Computed values

Q: What does hybrid DFT (HSE06) give for a (11-20)-oriented surface of B8 magnesium telluride (t_film = 8.4 Å)?
A: The E_vac − E_VBM is 6.31 eV.

Q: What does hybrid DFT (HSE06) give for a (010)-oriented surface of monoclinic TaFeSr2O6 [P2_1/c] (t_film = 11.2 Å) (remark: not the ground state)?
A: The maximum spin magnetic moment on a single atom is 4.127 μ_B.

Q: What does DFT-PBEsol give for the neutral S vacancy (V_S) (site 4 of 4) in monoclinic Sc5S7 [C2/m] (supercell of 36 atoms)?
A: The DOS within ~0.4 eV of EF is 0.337 states/eV per atom.

Task: estimate the hybrid DFT (HSE06) result for a (101)-oriented surface of tetragonal SnAu2 [I4/mmm] (t_film = 13.6 Å).
Answer: calculated band gap Eg 0.00 eV

Task: estimate the DFT (LDA) result for Si3C [R3].
Answer: calculated widest DOS gap near the Fermi level EF 0.561 eV and calculated energy gap between occupied and unoccupied states 0.561 eV

Q: What does rVV10 give for a 2D sheet of hexagonal Ni2PTe2 [P6_3/mmc] (1-layer slab) (remark: doubtful)?
A: The vacuum work function is 4.50 eV.

Task: estimate the DFT (r2SCAN) result for a Na-on-Mg substitution (Na_Mg) in α-magnesium sesquicarbide (1 of 16 replaced) (remark: doubtful: the moment doesn't fit the electron count, so bands are partly filled on this k-mesh).
Answer: total magnetic moment per cell 0.778 μ_B and maximum spin magnetic moment on a single atom 0.049 μ_B

Task: estimate the mBEEF result for tetragonal Pd4Pt5Rh [P4/mmm].
Answer: calculated band gap Eg 0.00 eV

Task: estimate the DFT-PBEsol result for the neutral Br vacancy (V_Br) in cubic CrKCs2Br6 [Fm-3m] (supercell size: 30 atoms, reference: pure elements).
Answer: defect formation enthalpy ΔHf 2.05 eV

Task: estimate the HSE06+D3(BJ) result for a 2D sheet of trigonal La2GeI2 [P-3m1] (1-layer slab).
Answer: E_vac − E_VBM 5.19 eV

Task: estimate the DFT-PBEsol result for Cs2MgBr4 [I4/mmm].
Answer: bulk modulus B 17 GPa

Task: estimate the DFT-PBEsol result for a (110)-oriented surface of tetragonal Bi2InY [P4/mmm] (t_film = 11.8 Å).
Answer: DOS within ~0.2 eV of EF 0.555 states/eV per atom